First-principles data

| Compound | Case | Functional | Remark | Result |
|---|---|---|---|---|
| low-density amorphous InGaZnO4 (5.24 g/cm³) | Ga atom (bonded to 4 O at 1.83 to 1.93 Å), quenched sample no. 8, free of defects | r2SCAN with semicore states | such values missed their lab check; a learned potential made the glass | quadrupole coupling C_Q of ⁷¹Ga -12.3 MHz |
| amorphous InGaO_x (In/Ga = 1/2) | Ga atom (neighbours O at 1.83, 1.85, 1.94 and 2.15 Å; H at 1.67 Å; nearest metal Ga at 2.90 Å; 1.64 Å from the defect) at an O vacancy holding two H (charge 0; as two H on metals; the missing O was bonded to 4 Ga; nearest metals Ga at 1.6 Å, Ga at 2.1 Å, Ga at 2.3 Å, Ga at 2.3 Å and Ga at 3.2 Å) | DFT-r2SCAN | such values missed their lab check; a learned potential made the glass | quadrupole coupling C_Q of ⁷¹Ga -23.6 MHz; field-gradient asymmetry η 0.35 |
| amorphous Ga2O3 | Ga atom (bonded to 5 O; 3.35 Å from the defect) at an O vacancy holding one H (charge +1; as H on metal; the missing O was bonded to 3 Ga; nearest metals Ga at 1.7 Å, Ga at 2.0 Å, Ga at 2.0 Å, Ga at 2.9 Å and Ga at 3.1 Å) | HSE06 on r2SCAN geometries | such values missed their lab check; a learned potential made the glass | quadrupole coupling C_Q of ⁷¹Ga 21.5 MHz |
| amorphous mixed oxide of indium, gallium and zinc in the atomic proportions 2:1:1 | Ga atom (bonded to 5 O; 3.13 Å from the defect) at interstitial H (charge -1; as a hydroxyl; nearest metals Ga at 2.4 Å, Ga at 2.7 Å, In at 2.7 Å, Ga at 2.8 Å and Ga at 3.1 Å) | DFT-r2SCAN | such values missed their lab check; a learned potential made the glass; the structure isn't a minimum in HSE06; it may ionize in a larger cell; metals trap two of the electrons, and in HSE06 such forms are almost never as stable as charge +1; the sign means little, as η is near 1 | quadrupole coupling C_Q of ⁷¹Ga -12.9 MHz; field-gradient asymmetry η 0.91 |
| amorphous In-Ga-Zn oxide (In:Ga:Zn = 1:3:2) | Ga atom (bonded to 4 O at 1.79 to 1.90 Å), defect-free, quenched sample 7 | r2SCAN with semicore states | such values missed their lab check; a learned potential made the glass | quadrupole coupling C_Q of ⁷¹Ga -21.3 MHz |
| amorphous mixed oxide of indium, gallium and zinc in the atomic proportions 1:4:1 | Ga atom (bonded to 5 O; 3.36 Å from the defect) at an O vacancy holding one H (charge +1; as H on metal; the missing O was bonded to 1 In and 2 Ga; nearest metals Ga at 1.7 Å, Ga at 1.9 Å, In at 2.2 Å, Ga at 3.4 Å and In at 3.4 Å) | DFT-r2SCAN | such values missed their lab check; a learned potential made the glass | quadrupole coupling C_Q of ⁷¹Ga -13.2 MHz; field-gradient asymmetry η 0.39 |
| amorphous mixed oxide of indium, gallium and zinc in the atomic proportions 4:2:3 | Ga atom (bonded to 4 O at 1.82 to 1.89 Å), quenched sample no. 4, free of defects | LAK on r2SCAN geometries | such values missed their lab check; a learned potential made the glass | quadrupole coupling C_Q of ⁷¹Ga 10.3 MHz |